Relaxed structures from a DFT study of interstitial H in amorphous In-Ge oxide (In:Ge = 5:1)

They can include metastable forms and reference structures, such as a clean host or a free molecule. Learned potentials proposed many of the starting structures, and made any amorphous part.

A periodic cell (Ge10HIn50O95, charge +1), relaxed in r2SCAN:
156
Lattice="12.8137 0 0 0 12.8137 0 0 0 12.8137" pbc="T T T"
In 9.029 11.084 0.004
O 12.331 5.503 0.109
O 9.473 9.003 0.114
In 3.161 10.941 0.495
O 4.482 3.218 0.639
O 4.83 6.516 0.713
O 6.329 8.652 0.719
In 11.141 0.709 0.849
O 1.935 6.867 0.808
O 8.304 6.391 0.913
O 12.08 2.612 1.108
In 1.232 4.873 1.214
O 0.224 12.726 1.169
In 12.571 10.637 1.261
In 4.484 1.268 1.394
O 12.757 8.597 1.418
O 10.603 11.404 1.504
In 7.995 2.3 1.844
In 8.246 8.423 1.754
O 4.401 11.936 1.76
O 2.435 1.371 1.868
O 6.753 4.263 1.911
O 8.162 10.573 1.938
O 9.394 3.997 1.976
Ge 5.194 7.859 1.963
In 4.7 4.656 2.116
O 3.862 9.027 2.066
O 1.831 10.608 2.147
In 6.42 11.588 2.088
Ge 8.183 5.23 2.264
O 6.403 0.878 2.363
In 1.829 8.263 2.449
O 9.836 1.313 2.479
O 2.688 4.455 2.643
In 11.21 3.209 2.846
O 12.812 4.634 3.028
O 6.633 7.683 3.013
In 1.255 12.729 3.014
O 4.255 6.627 3.123
O 4.612 2.49 3.399
In 9.647 10.941 3.384
In 2.45 2.681 3.612
O 9.224 8.754 3.631
O 12.427 11.477 3.566
In 3.725 10.665 3.695
O 5.815 10.478 3.795
O 8.352 5.882 3.853
O 0.553 1.747 3.954
O 7.557 2.447 4.017
O 0.79 7.236 4.088
Ge 5.955 1.715 4.259
O 2.775 12.379 4.404
Ge 0.015 5.661 4.453
O 8.444 12.239 4.495
O 11.145 6.161 4.586
In 9.216 1.361 4.739
O 5.523 4.902 4.74
O 2.765 9.056 4.734
O 10.406 3.108 4.75
Ge 4.545 6.38 4.827
In 7.433 7.963 4.909
O 5.463 0.194 5.014
In 10.527 8.12 5.151
O 10.642 10.363 5.22
In 9.534 4.965 5.337
Ge 12.106 11.345 5.253
In 6.701 11.338 5.521
O 2.645 2.532 5.733
O 3.088 6.179 5.717
O 5.432 7.653 5.653
O 11.694 0.121 5.923
O 0.565 4.8 5.888
In 1.029 8.432 5.852
In 0.582 1.687 6.017
O 5.9 2.386 6.045
O 8.94 7.083 6.114
Ge 6.129 4.112 6.22
O 7.637 9.591 6.216
O 0.565 10.575 6.168
In 3.632 0.162 6.274
O 4.481 10.877 6.515
O 7.769 4.566 6.61
O 11.937 8.197 6.604
In 3.907 8.827 6.577
In 2.861 4.369 6.668
H 10.17 11.01 6.796
O 8.865 1.506 6.855
O 1.717 0.318 7.125
O 10.349 4.825 7.336
O 4.959 4.598 7.443
O 12.266 2.385 7.581
O 2.132 8.184 7.584
O 7.008 11.847 7.632
In 10.571 0.596 7.716
O 10.015 11.311 7.721
In 12.404 4.561 7.936
In 0.858 11.493 8.039
In 6.657 1.064 8.075
In 9.044 3.331 8.125
In 8.73 6.538 8.1
In 8.391 10.084 8.142
O 4.594 0.377 8.252
O 1.905 4.609 8.431
O 6.594 6.747 8.621
O 4.561 8.939 8.557
In 5.197 11.025 8.55
O 12.62 6.466 8.72
In 11.687 8.26 8.731
O 9.571 8.353 8.772
O 7.1 2.877 8.863
In 1.817 6.715 9.092
O 12.136 12.685 9.052
O 12.617 10.054 9.25
O 10.07 1.872 9.324
In 6.08 4.713 9.324
O 8.582 4.988 9.405
Ge 5.883 8.156 9.4
O 2.447 11.266 9.364
O 6.898 9.591 9.474
In 0.022 1.801 9.607
O 12.683 3.841 9.985
O 2.088 1.798 10.115
In 3.391 0.207 10.214
O 7.398 0.439 10.223
O 4.65 3.518 10.291
In 2.545 3.837 10.456
O 3.01 5.872 10.588
In 11.401 11.45 10.596
O 5.05 11.639 10.55
In 1.503 9.959 10.709
O 9.575 10.3 10.693
O 5.223 7.615 10.912
O 1.266 7.886 10.857
O 11.208 7.859 10.964
In 9.012 1.655 11.088
O 8.398 7.271 11.096
Ge 9.623 8.555 11.194
Ge 6.258 12.619 11.396
O 6.781 4.967 11.479
In 8.895 5.196 11.453
O 12.355 1.409 11.628
O 9.961 3.523 11.725
In 5.836 3.078 11.94
O 10.046 12.764 11.944
O 5.098 1 12.009
In 12.044 3.64 11.982
In 3.282 7.343 12.014
O 3.076 9.437 12.005
O 12.718 10.62 11.952
O 2.526 12.539 12.11
In 6.583 6.925 12.316
O 1.544 3.49 12.408
In 12.724 7.465 12.45
O 7.635 2.152 12.594
O 7.036 11.791 12.719
In 1.345 1.352 12.769

A periodic cell (Ge10HIn50O95, charge +1), relaxed in HSE06:
156
Lattice="12.8137 0 0 0 12.8137 0 0 0 12.8137" pbc="T T T"
In 9.04 11.098 0.034
O 12.336 5.468 0.094
O 9.47 9.016 0.18
In 3.128 10.975 0.459
O 4.493 3.204 0.641
O 4.815 6.518 0.709
O 6.303 8.638 0.744
O 1.92 6.846 0.785
In 11.132 0.711 0.898
O 8.247 6.439 0.959
O 12.049 2.62 1.094
In 1.227 4.852 1.194
O 0.214 12.736 1.195
In 12.56 10.644 1.253
In 4.479 1.255 1.397
O 12.733 8.599 1.357
O 10.603 11.411 1.547
O 4.396 11.904 1.722
In 7.951 2.309 1.836
In 8.208 8.448 1.792
O 2.443 1.354 1.873
O 9.338 4.026 1.914
O 6.722 4.273 1.925
O 8.151 10.595 1.949
Ge 5.18 7.834 1.979
In 4.674 4.649 2.093
O 3.829 8.968 2.116
O 1.815 10.574 2.094
In 6.407 11.601 2.075
O 6.383 0.873 2.332
Ge 8.14 5.249 2.266
In 1.773 8.26 2.379
O 9.8 1.352 2.455
O 2.671 4.42 2.605
In 11.144 3.32 2.766
O 12.798 4.663 3.017
O 6.607 7.735 3.049
In 1.288 12.704 3.024
O 4.306 6.569 3.128
O 4.597 2.475 3.412
In 9.626 10.933 3.408
In 2.452 2.68 3.624
O 12.495 11.437 3.584
O 9.207 8.772 3.654
In 3.739 10.592 3.674
O 5.821 10.525 3.796
O 8.337 5.879 3.851
O 0.626 1.685 3.988
O 7.526 2.429 3.999
O 0.797 7.265 4.063
Ge 5.928 1.739 4.302
Ge -0.001 5.697 4.437
O 2.811 12.297 4.389
O 11.131 6.197 4.545
O 8.472 12.261 4.505
In 9.218 1.403 4.693
O 10.378 3.167 4.662
O 5.541 4.892 4.776
Ge 4.567 6.359 4.838
O 2.805 9.061 4.817
In 7.424 7.976 4.926
O 5.469 0.208 5.045
In 10.527 8.133 5.154
O 10.664 10.367 5.213
In 9.537 4.99 5.325
Ge 12.142 11.32 5.258
In 6.728 11.372 5.514
O 2.613 2.602 5.737
O 3.102 6.155 5.697
O 5.437 7.633 5.671
O 0.533 4.888 5.894
In 1.061 8.408 5.863
O 11.773 0.079 5.963
In 0.643 1.654 6.038
O 5.903 2.401 6.055
O 8.936 7.096 6.099
Ge 6.139 4.115 6.249
O 7.627 9.616 6.204
O 0.568 10.538 6.2
In 3.651 0.022 6.274
O 7.779 4.58 6.601
O 11.958 8.182 6.581
In 3.928 8.809 6.615
O 4.533 10.847 6.56
In 2.868 4.391 6.695
O 8.983 1.551 6.783
H 10.193 11.031 6.804
O 1.763 0.263 7.112
O 10.342 4.821 7.322
O 4.973 4.609 7.466
O 12.311 2.376 7.572
O 2.156 8.126 7.592
O 7.028 11.879 7.631
In 10.601 0.611 7.7
O 10.006 11.329 7.718
In 12.392 4.566 7.921
In 0.824 11.489 8.046
In 6.595 1.048 8.146
In 9.04 3.314 8.083
In 8.722 6.532 8.072
In 8.41 10.066 8.103
O 4.579 0.331 8.267
O 1.908 4.616 8.448
O 6.603 6.758 8.646
O 4.574 8.944 8.587
In 5.265 11.008 8.57
O 12.598 6.465 8.73
O 9.575 8.344 8.691
In 11.669 8.253 8.702
O 7.086 2.88 8.78
In 1.791 6.698 9.107
O 12.136 12.695 9.066
O 10.008 1.849 9.302
In 6.112 4.713 9.324
O 12.577 10.042 9.251
O 8.544 4.979 9.364
Ge 5.895 8.161 9.418
O 6.915 9.597 9.439
O 2.37 11.26 9.4
In 0.07 1.81 9.595
O 2.133 1.823 10.032
O 12.629 3.83 9.951
In 3.353 0.176 10.185
O 7.365 0.475 10.245
O 4.692 3.541 10.31
In 2.596 3.835 10.457
O 2.995 5.877 10.604
In 11.394 11.451 10.593
O 5.045 11.655 10.552
In 1.456 9.932 10.714
O 9.599 10.276 10.75
O 5.248 7.638 10.936
O 1.252 7.874 10.859
O 11.204 7.854 10.987
In 9.028 1.651 11.095
O 8.434 7.272 11.134
Ge 9.647 8.553 11.289
In 8.892 5.187 11.391
Ge 6.246 12.624 11.416
O 6.798 4.975 11.487
O 12.394 1.431 11.609
O 9.964 3.538 11.686
In 12.043 3.623 11.946
O 12.717 10.667 11.95
O 5.117 1.003 12.047
In 5.848 3.08 11.957
In 3.286 7.348 12.012
O 3.029 9.432 12.024
O 10.06 12.775 11.976
O 2.53 12.589 12.105
In 6.588 6.921 12.339
O 1.556 3.478 12.386
In 12.723 7.42 12.434
O 7.65 2.177 12.583
O 7.051 11.779 12.704
In 1.331 1.358 12.8

A periodic cell (Ge10HIn50O95, charge +1), relaxed in r2SCAN:
156
Lattice="12.8137 0 0 0 12.8137 0 0 0 12.8137" pbc="T T T"
O 12.334 5.491 0.131
O 9.585 8.917 0.338
In 11.228 0.747 0.542
In 3.15 10.95 0.509
O 4.47 3.187 0.643
O 4.834 6.541 0.721
O 1.951 6.84 0.771
O 6.331 8.698 0.773
O 8.278 6.358 0.969
In 12.621 10.65 0.991
O 12.082 2.62 1.11
O 0.277 12.732 1.092
In 1.229 4.859 1.243
O 10.715 11.479 1.195
O 12.793 8.63 1.281
In 4.501 1.234 1.411
In 8.019 2.229 1.83
In 8.2 8.444 1.81
O 4.425 11.896 1.767
O 2.44 1.327 1.868
O 6.745 4.213 1.906
O 9.394 3.906 2.049
Ge 5.165 7.861 1.993
In 6.463 11.512 2.045
In 4.697 4.629 2.113
O 3.83 9.034 2.07
O 8.343 10.661 2.067
O 1.753 10.623 2.159
O 9.847 1.105 2.339
Ge 8.178 5.16 2.291
O 6.432 0.824 2.364
In 1.794 8.278 2.382
O 2.687 4.423 2.663
In 11.276 3.105 2.888
O 12.781 4.646 3.038
In 1.153 12.697 3
O 4.229 6.612 3.121
O 6.594 7.686 3.054
In 9.881 11.833 3.078
O 4.617 2.459 3.382
In 2.439 2.623 3.591
O 12.083 11.757 3.595
O 9.109 8.542 3.744
In 3.74 10.697 3.695
O 5.835 10.459 3.767
O 0.477 1.753 3.931
O 8.309 5.819 3.882
H 9.127 9.496 3.925
O 7.547 2.449 3.999
O 0.783 7.265 4.036
Ge 5.957 1.681 4.231
Ge 12.809 5.697 4.446
O 2.732 12.397 4.36
O 11.125 6.204 4.601
O 8.508 12.373 4.559
O 5.501 4.885 4.739
O 2.788 9.094 4.742
O 10.404 3.083 4.767
Ge 4.483 6.341 4.827
O 5.452 0.158 4.967
In 9.112 1.486 4.993
In 7.344 7.827 4.997
O 10.487 10.261 5.077
In 10.503 8.114 5.339
Ge 11.846 11.328 5.29
In 9.544 4.971 5.361
In 6.749 11.331 5.469
O 2.623 2.49 5.698
O 3.022 6.131 5.687
O 5.367 7.59 5.699
In 1.035 8.489 5.789
O 0.545 4.827 5.872
O 11.514 0.107 6.018
In 0.529 1.639 6
O 5.905 2.349 6.03
O 0.444 10.615 6.038
In 3.642 0.16 6.243
Ge 6.119 4.08 6.21
O 8.892 7.01 6.154
O 7.654 9.567 6.162
O 4.504 10.882 6.49
In 2.83 4.32 6.631
O 7.763 4.501 6.614
O 12.022 8.14 6.638
In 3.902 8.856 6.59
O 8.772 1.519 7.04
O 1.724 0.294 7.06
O 10.364 4.819 7.338
O 4.941 4.556 7.429
O 2.124 8.204 7.535
O 7.044 11.88 7.546
O 12.331 2.437 7.575
In 10.499 0.519 7.855
In 12.429 4.561 7.925
In 8.495 10.146 8.044
In 0.853 11.471 7.952
In 6.677 1.087 8.096
O 4.613 0.37 8.232
In 9.058 3.379 8.2
In 8.716 6.57 8.173
O 1.936 4.619 8.407
In 5.278 11.021 8.509
O 9.984 11.448 8.497
O 9.627 8.378 8.579
O 4.537 8.936 8.576
O 6.575 6.725 8.672
O 12.647 6.421 8.779
In 11.698 8.196 8.75
O 7.109 2.898 8.97
In 1.862 6.729 9.03
O 12.274 12.712 9.018
O 12.636 9.999 9.121
In 6.002 4.703 9.338
O 6.923 9.602 9.323
O 2.445 11.245 9.289
O 10.154 1.959 9.359
Ge 5.89 8.184 9.397
O 8.656 5.023 9.465
In 0.05 1.802 9.589
O 12.794 3.846 10.006
In 3.379 0.161 10.15
O 7.354 0.423 10.214
O 2.104 1.781 10.183
O 4.606 3.485 10.303
In 11.197 11.326 10.278
In 2.504 3.862 10.447
O 3.087 5.9 10.527
O 5.051 11.608 10.524
In 1.461 9.984 10.642
O 1.286 7.89 10.79
O 9.483 10.108 10.875
In 8.97 1.657 11.04
O 5.266 7.731 10.959
O 11.203 7.774 10.99
O 8.415 7.24 11.182
Ge 9.668 8.448 11.448
Ge 6.247 12.572 11.4
O 6.734 4.968 11.485
In 8.853 5.138 11.524
O 12.392 1.476 11.633
O 12.607 10.683 11.725
O 9.97 3.496 11.769
O 9.991 12.756 11.765
In 5.814 3.047 11.935
In 12.059 3.663 11.971
In 3.292 7.367 11.972
O 2.961 9.442 12.04
O 5.121 0.951 12.062
O 2.545 12.504 12.072
In 6.578 6.928 12.349
O 1.576 3.512 12.427
In 12.791 7.404 12.389
O 7.631 2.162 12.581
In 1.439 1.369 12.714
O 7.046 11.717 12.713
In 9.057 11.058 12.768

A periodic cell (Ge10HIn50O95, charge +1), relaxed in HSE06:
156
Lattice="12.8137 0 0 0 12.8137 0 0 0 12.8137" pbc="T T T"
O 12.355 5.461 0.11
O 9.551 8.933 0.362
In 11.232 0.755 0.526
In 3.104 10.982 0.488
O 4.484 3.172 0.658
O 4.824 6.556 0.721
O 1.94 6.825 0.759
O 6.311 8.696 0.803
O 8.218 6.418 1.028
In 12.599 10.647 0.959
O 12.059 2.633 1.098
O 0.262 12.731 1.127
In 1.232 4.839 1.226
O 12.765 8.625 1.215
O 10.713 11.487 1.168
In 4.493 1.22 1.414
O 4.417 11.862 1.736
In 7.979 2.245 1.807
In 8.182 8.493 1.85
O 2.448 1.292 1.885
O 6.718 4.23 1.928
O 9.338 3.946 1.996
Ge 5.162 7.848 2.011
In 6.45 11.527 2.014
In 4.673 4.62 2.105
O 3.799 8.983 2.13
O 1.71 10.592 2.12
O 8.337 10.709 2.051
O 9.804 1.123 2.241
O 6.411 0.822 2.34
Ge 8.133 5.192 2.304
In 1.738 8.277 2.32
O 2.67 4.382 2.637
In 11.194 3.225 2.802
O 12.767 4.67 3.027
In 9.87 11.906 3.022
In 1.143 12.646 3.03
O 4.299 6.555 3.129
O 6.584 7.754 3.091
O 4.604 2.445 3.398
In 2.437 2.602 3.6
O 12.012 11.715 3.629
In 3.766 10.632 3.684
O 9.129 8.577 3.768
O 5.856 10.508 3.757
O 8.301 5.821 3.896
O 0.545 1.668 3.971
O 7.531 2.423 3.973
O 0.788 7.292 4.018
H 9.192 9.518 3.992
Ge 5.94 1.69 4.249
O 2.752 12.309 4.346
Ge 12.807 5.726 4.434
O 11.119 6.217 4.575
O 8.569 12.392 4.561
O 10.365 3.11 4.682
O 5.528 4.868 4.771
Ge 4.525 6.321 4.84
O 2.829 9.105 4.826
O 5.47 0.166 4.987
In 9.097 1.522 4.99
In 7.359 7.853 5.01
O 10.461 10.217 5.244
Ge 11.806 11.299 5.329
In 9.551 4.986 5.362
In 10.527 8.097 5.369
In 6.783 11.352 5.455
O 2.602 2.535 5.7
O 3.051 6.109 5.664
O 5.39 7.572 5.716
In 1.072 8.479 5.804
O 0.539 4.891 5.869
In 0.582 1.608 6.024
O 5.938 2.352 6.035
O 11.545 0.074 6.073
O 0.422 10.59 6.05
In 3.662 0.04 6.239
Ge 6.136 4.076 6.234
O 8.895 7.017 6.159
O 7.634 9.584 6.174
O 4.557 10.855 6.517
In 2.832 4.336 6.636
O 7.779 4.505 6.608
O 12.072 8.067 6.637
In 3.934 8.836 6.627
O 1.762 0.236 7.039
O 8.799 1.531 7.02
O 10.386 4.774 7.309
O 4.957 4.555 7.441
O 2.16 8.152 7.546
O 7.072 11.908 7.531
O 12.396 2.439 7.576
In 10.488 0.516 7.862
In 12.439 4.556 7.913
In 0.817 11.466 7.948
In 8.519 10.145 8.02
In 6.662 1.095 8.09
O 4.623 0.343 8.219
In 9.057 3.382 8.178
In 8.678 6.598 8.166
O 1.949 4.635 8.408
O 9.64 8.376 8.54
In 5.346 11.029 8.509
O 9.955 11.469 8.533
O 4.564 8.966 8.603
O 6.566 6.74 8.7
In 11.699 8.173 8.736
O 12.629 6.397 8.818
O 7.098 2.913 8.916
In 1.842 6.715 9.046
O 12.264 12.717 9.02
O 12.604 9.985 9.114
O 10.12 1.959 9.343
In 6.007 4.703 9.338
O 6.953 9.601 9.313
O 2.38 11.243 9.306
O 8.646 5.037 9.419
Ge 5.9 8.202 9.425
In 0.087 1.79 9.584
O 12.807 3.823 9.998
In 3.35 0.138 10.113
O 2.14 1.791 10.093
O 7.331 0.46 10.217
O 4.617 3.523 10.326
In 11.192 11.32 10.271
In 2.511 3.856 10.44
O 5.048 11.636 10.507
O 3.044 5.902 10.56
In 1.433 9.966 10.636
O 1.272 7.893 10.787
O 9.507 10.093 10.9
In 8.97 1.657 11.034
O 5.283 7.745 10.983
O 11.194 7.772 11.011
O 8.435 7.226 11.217
Ge 6.236 12.591 11.397
O 6.745 4.979 11.486
In 8.845 5.125 11.462
Ge 9.675 8.443 11.492
O 12.423 1.473 11.636
O 9.979 3.514 11.726
O 12.617 10.728 11.707
O 9.989 12.771 11.76
In 5.806 3.056 11.944
In 12.066 3.649 11.943
In 3.295 7.374 11.979
O 5.139 0.96 12.09
O 2.92 9.442 12.066
O 2.552 12.55 12.066
O 1.591 3.484 12.422
In 6.586 6.931 12.376
In 12.79 7.366 12.363
O 7.637 2.209 12.557
O 7.047 11.717 12.684
In 1.432 1.366 12.762
In 9.051 11.072 12.755

A periodic cell (Ge10HIn50O95, charge -1), relaxed in r2SCAN:
156
Lattice="12.8137 0 0 0 12.8137 0 0 0 12.8137" pbc="T T T"
In 1.358 1.37 0.002
In 9.025 11.038 0.001
O 12.36 5.469 0.163
O 9.598 8.847 0.387
In 3.055 10.973 0.578
In 11.16 0.7 0.744
O 4.492 3.189 0.679
O 4.815 6.507 0.745
O 1.96 6.842 0.818
O 6.298 8.663 0.789
O 8.221 6.344 0.948
O 12.157 2.594 1.128
In 12.569 10.614 1.067
O 0.227 12.7 1.169
In 1.281 4.843 1.264
O 12.81 8.599 1.3
In 4.491 1.232 1.427
O 10.653 11.381 1.351
O 4.385 11.893 1.805
O 2.433 1.298 1.907
In 8.047 2.221 1.854
In 8.172 8.379 1.856
O 8.211 10.582 1.931
O 9.425 3.951 1.963
O 6.763 4.168 1.989
Ge 5.129 7.847 2.003
In 6.413 11.503 2.024
O 3.818 9.052 2.089
In 4.722 4.617 2.169
O 1.689 10.632 2.229
O 6.435 0.801 2.337
Ge 8.193 5.157 2.27
O 9.893 1.28 2.402
In 1.794 8.288 2.47
O 2.722 4.383 2.709
In 11.258 3.147 2.859
O 0.013 4.636 3.026
O 4.156 6.629 3.144
O 6.541 7.597 3.071
In 1.05 12.695 3.117
In 9.867 10.861 3.256
O 4.678 2.43 3.409
In 2.497 2.574 3.643
O 9.012 8.773 3.741
O 8.388 5.835 3.837
O 5.846 10.458 3.8
In 3.748 10.731 3.78
O 11.915 12.106 3.774
O 0.533 1.819 3.974
O 7.677 2.264 4.044
O 0.795 7.234 4.091
O 11.463 9.739 4.239
Ge 6.031 1.649 4.256
O 2.748 12.466 4.371
Ge 0.048 5.654 4.454
O 8.702 12.09 4.535
O 11.161 6.094 4.594
O 5.508 4.921 4.732
O 2.671 9.123 4.691
In 9.424 1.23 4.814
O 10.441 3.074 4.759
Ge 4.523 6.399 4.838
O 5.511 0.141 5.015
In 7.384 7.991 4.966
In 10.52 8.044 5.044
In 9.534 4.923 5.342
Ge 11.736 11.301 5.352
In 6.856 11.346 5.452
O 5.375 7.702 5.66
In 0.836 8.655 5.745
O 2.689 2.49 5.75
O 3.107 6.211 5.786
O 0.601 4.8 5.885
In 0.447 1.655 6.032
O 5.902 2.374 6.012
O 11.479 0.314 6.058
O 8.909 7.033 6.081
O 0.46 10.764 6.074
Ge 6.104 4.098 6.207
H 10.538 10.883 6.236
In 3.598 0.229 6.268
O 7.667 9.604 6.274
O 4.337 10.864 6.492
In 2.812 4.354 6.632
O 7.745 4.545 6.596
O 11.834 8.23 6.613
In 3.768 8.814 6.567
O 8.77 1.482 6.905
O 1.691 0.365 7.121
O 10.342 4.821 7.344
O 4.939 4.568 7.432
O 1.964 8.265 7.498
O 6.988 11.867 7.552
O 12.388 2.527 7.652
In 10.433 0.501 7.861
In 6.669 1.075 8.016
In 12.426 4.598 7.965
In 0.824 11.522 7.992
In 9.018 3.34 8.122
In 8.691 6.557 8.081
O 4.587 0.386 8.212
In 8.446 10.147 8.168
O 1.93 4.692 8.413
In 5.181 11.019 8.461
O 4.446 8.891 8.559
O 6.544 6.748 8.66
In 11.619 8.238 8.706
O 9.536 8.358 8.686
O 9.851 11.521 8.681
O 12.602 6.473 8.77
O 7.067 2.884 8.876
In 1.82 6.791 9.028
O 12.222 12.734 9.055
O 12.576 10.026 9.161
O 10.089 1.96 9.347
In 6.03 4.703 9.326
O 2.401 11.271 9.341
O 8.545 5.008 9.397
Ge 5.817 8.178 9.388
O 6.806 9.627 9.352
In 0.046 1.817 9.623
O 2.109 1.815 10.14
O 0.013 3.878 10.069
In 3.354 0.188 10.194
O 7.347 0.456 10.21
O 4.596 3.538 10.316
In 11.173 11.363 10.354
In 2.473 3.892 10.451
O 3.018 5.936 10.55
O 5.017 11.639 10.484
In 1.41 10.008 10.683
O 1.261 7.918 10.818
O 9.465 10.091 10.942
O 5.223 7.718 10.965
O 11.191 7.747 11.011
In 8.983 1.643 11.073
O 8.393 7.23 11.195
Ge 6.225 12.585 11.367
O 6.727 4.96 11.489
In 8.838 5.14 11.452
Ge 9.663 8.419 11.491
O 12.358 1.455 11.661
O 9.971 3.519 11.732
O 12.571 10.694 11.793
In 5.797 3.046 11.939
O 9.98 12.757 11.892
O 5.088 0.96 12.038
In 12.056 3.638 12.016
In 3.258 7.392 12.001
O 2.935 9.479 12.071
O 2.498 12.535 12.118
In 6.549 6.919 12.353
In 12.777 7.385 12.415
O 1.607 3.496 12.455
O 7.627 2.179 12.592
O 6.999 11.719 12.674

A periodic cell (Ge10HIn50O95, charge -1), relaxed in HSE06:
156
Lattice="12.8137 0 0 0 12.8137 0 0 0 12.8137" pbc="T T T"
In 1.334 1.367 0.038
In 9.019 11.058 0.025
O 12.353 5.447 0.153
O 9.549 8.883 0.401
In 3.006 11.002 0.528
O 4.482 3.189 0.679
O 4.796 6.527 0.733
In 11.134 0.708 0.794
O 1.936 6.833 0.784
O 6.266 8.665 0.802
O 8.158 6.43 1.009
In 12.534 10.609 1.038
O 12.086 2.603 1.139
In 1.269 4.839 1.232
O 12.754 8.588 1.235
O 0.201 12.698 1.214
In 4.45 1.229 1.435
O 10.647 11.399 1.385
In 7.955 2.267 1.812
O 4.359 11.858 1.759
O 2.41 1.297 1.924
O 9.343 4.008 1.899
In 8.135 8.448 1.887
O 6.715 4.217 1.971
Ge 5.123 7.841 2.013
O 8.204 10.633 1.957
In 6.397 11.542 2.029
In 4.679 4.634 2.133
O 3.77 8.993 2.116
O 1.649 10.583 2.179
O 6.382 0.821 2.311
Ge 8.132 5.209 2.276
O 9.79 1.328 2.379
In 1.715 8.279 2.375
O 2.694 4.385 2.664
In 11.152 3.289 2.777
O 0.018 4.627 3.02
O 4.234 6.576 3.145
O 6.522 7.696 3.11
In 1.025 12.681 3.158
In 9.864 10.911 3.301
O 4.617 2.432 3.417
In 2.457 2.617 3.649
In 3.729 10.635 3.704
O 8.35 5.844 3.848
O 9.016 8.804 3.76
O 5.829 10.519 3.796
O 11.859 12.19 3.892
O 7.572 2.328 3.994
O 0.812 7.241 4.043
O 0.6 1.749 4.062
O 11.478 9.76 4.17
Ge 5.954 1.696 4.29
Ge 0.041 5.672 4.427
O 2.733 12.328 4.373
O 11.15 6.11 4.496
O 8.669 12.138 4.534
In 9.299 1.317 4.67
O 10.375 3.128 4.658
O 5.533 4.903 4.762
Ge 4.574 6.385 4.844
O 2.781 9.081 4.789
O 5.497 0.163 5.027
In 7.415 8.013 4.989
In 10.572 8.061 4.981
In 9.543 4.967 5.328
Ge 11.826 11.222 5.38
In 6.836 11.366 5.467
O 2.65 2.594 5.749
O 3.137 6.197 5.748
O 5.429 7.658 5.698
In 0.956 8.53 5.787
O 0.58 4.906 5.897
O 5.902 2.388 6.025
In 0.633 1.611 6.115
O 8.953 7.059 6.068
O 0.528 10.592 6.071
Ge 6.127 4.101 6.229
H 10.525 10.868 6.151
In 3.665 0.014 6.258
O 7.658 9.639 6.287
O 11.978 12.805 6.435
O 11.89 8.15 6.546
O 4.49 10.823 6.545
O 7.771 4.551 6.576
In 3.85 8.797 6.614
In 2.831 4.401 6.66
O 9.023 1.514 6.77
O 1.867 0.317 7.178
O 10.354 4.811 7.319
O 4.976 4.594 7.453
O 2.06 8.159 7.533
O 12.438 2.507 7.647
O 7.022 11.919 7.568
In 10.521 0.497 7.839
In 0.712 11.581 7.93
In 9.042 3.305 8.045
In 12.423 4.585 7.95
In 8.699 6.553 8.048
In 6.576 1.044 8.156
In 8.486 10.154 8.151
O 4.582 0.318 8.258
O 1.938 4.679 8.438
In 5.271 10.998 8.522
In 11.621 8.226 8.628
O 9.55 8.347 8.642
O 4.508 8.914 8.595
O 6.577 6.764 8.677
O 9.866 11.535 8.668
O 7.083 2.879 8.764
O 12.582 6.46 8.769
In 1.795 6.747 9.067
O 12.519 10.017 9.121
O 12.235 12.748 9.184
O 10.021 1.928 9.319
In 6.086 4.702 9.317
O 8.514 4.986 9.332
O 2.284 11.257 9.32
Ge 5.864 8.183 9.417
O 6.863 9.629 9.367
In 0.07 1.833 9.651
In 3.264 0.129 10.126
O 2.135 1.834 10.089
O 12.777 3.876 10.055
O 7.28 0.493 10.255
O 4.645 3.556 10.309
In 11.159 11.34 10.349
In 2.522 3.875 10.463
O 4.984 11.65 10.519
O 2.985 5.923 10.6
In 1.352 9.978 10.637
O 1.238 7.906 10.808
O 5.248 7.715 10.976
O 11.165 7.742 11.032
O 9.471 10.098 10.966
In 8.985 1.64 11.073
O 8.411 7.221 11.22
In 8.839 5.137 11.366
Ge 6.177 12.595 11.416
O 6.747 4.969 11.484
Ge 9.659 8.43 11.522
O 12.369 1.481 11.69
O 9.964 3.537 11.691
O 12.559 10.692 11.779
O 9.958 12.787 11.944
In 5.786 3.058 11.953
In 12.04 3.631 12.001
In 3.26 7.408 12
O 5.09 0.974 12.108
O 2.877 9.478 12.065
O 2.475 12.574 12.1
O 1.6 3.479 12.446
In 6.557 6.918 12.377
In 12.755 7.354 12.379
O 7.621 2.223 12.559
O 6.993 11.716 12.679
